H interstitial in low-density amorphous InGaZnO4 (4.75 g/cm³), 168-atom sample no. 6; DD-PBE0 + transition-state theory with r2SCAN prefactors (remark: a learned potential made the glass; the activation energy is too high, to judge by measurements); activation energy of diffusion for the defect in the +1 charge state, 100–400 °C 1.50 eV; log10 of the diffusion prefactor in cm²/s (charge +1, 100 to 400 °C) -1.7
interstitial H in amorphous In-Zn oxide (In:Zn = 1:2), 156-atom sample no. 1; HSE06 + transition-state theory with r2SCAN prefactors (remark: a learned potential made the glass; the activation energy is too high, to judge by measurements); activation energy of diffusion for the defect in the +1 charge state, 100–400 °C 1.11 eV; log10 of the diffusion prefactor in cm²/s (charge +1, 100 to 400 °C) -1.4